Computed values

amorphous InGaZnO4, O atom (bonded to 1 In, 1 Ga and 2 Zn; 2.86 Å from the defect) at interstitial H (charge -1; as a hydroxyl; nearest metals Ga at 2.5 Å, In at 2.6 Å, Zn at 2.8 Å, Zn at 2.9 Å and In at 3.1 Å); DFT (r2SCAN) (remark: not checked against measurements; a learned potential made the glass; it may ionize in a larger cell; metals trap two of the electrons, and in HSE06 such forms are almost never as stable as charge +1; without the cell's charged background, about 0.2 eV higher per unit of positive charge; with the core hole its sign may differ); initial-state O 1s binding-energy shift (relative to its element's mean in the defect-free film) -0.24 eV; initial-state O 1s binding-energy shift (relative to the same atom without the defect) -0.15 eV